{"formula": "HCl* + O* -> OH* + Cl* step on the Mo(111) slab", "xc": "harmonic transition-state theory on RPBE//rev-vdW-DF2", "remark": "no saddle, as the path falls straight to the products; a reactant or product has no intact minimum", "log10 of the backward rate constant in s⁻¹ (300 °C, per site at unit coverages)": -1.2}
{"formula": "the reaction SiH2Br2* → SiH2Br* + Br* on Si-terminated hexagonal MoSi2(10-11)", "xc": "harmonic transition-state theory on rev-vdW-DF2", "remark": "this method missed its lab check on barriers; the surface itself rearranges; the saddle is mainly another motion than the bond's breaking; further bonds break past the saddle", "log10 of the backward rate constant in s⁻¹ (300 °C, per site at unit coverages)": 1.6}
{"formula": "RuO(C₆H₆)* fragmentation step giving RuO* + C₆H₆* on an Ru(101̄5) slab", "xc": "harmonic transition-state theory on RPBE//rev-vdW-DF2", "log10 of the backward rate constant in s⁻¹ (300 °C, per site at unit coverages)": 6.7}
{"formula": "cleavage of iodine from surface-bound TiI₄, with TiI₃ and I both staying adsorbed, on C54-TiSi₂(111) terminated by silicon", "xc": "harmonic transition-state theory on RPBE//rev-vdW-DF2", "remark": "the saddle has no imaginary mode on a rigid slab; the saddle is mainly another motion than the bond's breaking", "log10 of the backward rate constant in s⁻¹ (300 °C, per site at unit coverages)": 5.7, "log10 of the reaction probability per collision from the gas (300 °C)": -7.6}